First-principles data

At the HSE06 hybrid DFT level, Fr2NiF6 in Fm-3m (-0.75% biaxial strain parallel to (001)) shows a volume of 21.4 Å^3/atom.
According to HSE06 hybrid DFT, TiNi6Si in P4/mmm (remark: without LO-TO splitting) has an ω_max(Γ) of 316 cm^-1.
At the DD-PBE0 level, Li2TlICl2 in I-42m shows a calculated VBM–CBM gap of 4.84 eV.
According to r2SCAN meta-GGA, ZnIn5 in Cmmm has a volume of 24.3 Å^3/atom.
According to DFT (PBEsol), Na3K3Zn2NiO6 in P31m has a magnetization M of 0.19 μB per atom.
According to HSE06 hybrid DFT, MnPd2Al4 in R-3m (AFM, alternating (10-10) planes) has an electronic density of states near the Fermi level (within about 0.4 eV) of 0.273 states/eV per atom and a largest on-site spin moment of 3.806 μ_B.
According to SevenNet-l3i5 (machine-learned potential), Co3Ni5Si4 in P3m1 has a lowest optical phonon frequency at Γ (imaginary shown as negative) of 75.29 cm^-1.
At the DFT-LDA level, TaB12 in Fm-3m shows a volume of 7.4 Å^3/atom.
At the DFT (PBEsol) level, Cu4ZnHgGe2S2Se6 in Cm (+3% biaxial strain in the (001) plane, other dimensions held) shows an E_strained − E_unstrained of 17.58 meV per atom and an average in-plane normal stress (+ tensile, − compressive) of 4.207 GPa.
According to r2SCAN meta-GGA, AgAuCu4 in C2/m (-1% uniaxial deformation along [010]) has a unit-cell parameter a of 11.55 Å, a lattice parameter b of 3.640 Å, a unit-cell edge length c of 7.709 Å, a mass density of 11.45 g/cc, a mean nearest-neighbour distance of 2.588 Å and a shortest Cu–neighbor distance in the first coordination shell of 2.561 Å.
According to HSE06 hybrid DFT, Sn2HgZnS4 in Cm has an E_f of -0.41 eV atom⁻¹.
At the r2SCAN meta-GGA level, gallium(III) telluride (Ga2Te3) in Imm2 shows a Voigt–Reuss–Hill shear modulus of 17.07 GPa, a Hill-averaged Young's modulus of 42.02 GPa, a VRH Poisson's ratio of 0.231, a speed of sound (longitudinal, polycrystalline) of 3.010 km/s and a polycrystalline shear wave velocity of 1.781 km/s.
According to PBEsol+D3, C12H14N4O6Hg in P-1 (remark: doubtful) has a harmonic average of the effective mass of holes over crystal directions of 3.120 m0.
According to r2SCAN meta-GGA, Ni2SnSb in P-6m2 (+0.75% biaxial strain parallel to (11-20)) has a unit-cell parameter a of 3.952 Å, a unit-cell edge length c of 5.104 Å, a mass density of 8.675 g/cc, a mean nearest-neighbour distance of 2.563 Å, a shortest Sb–neighbor distance in the first coordination shell of 2.597 Å and a maximum distance from Sb to its first-shell neighbors of 2.604 Å.
According to r²SCAN+D3(BJ), C14H10N4S4 in C2/m has a shortest H–neighbor distance in the first coordination shell of 1.023 Å and a maximum distance from H to its first-shell neighbors of 1.082 Å.
According to r2SCAN meta-GGA, Ca3SO6 in R-3 has a C33 of 250.1 GPa, a C44 of 50.14 GPa, a VRH Poisson's ratio of 0.328, a speed of sound (longitudinal, polycrystalline) of 7.663 km/s, a polycrystalline shear wave velocity of 3.876 km/s and a θD from the mean sound velocity of 576.9 K.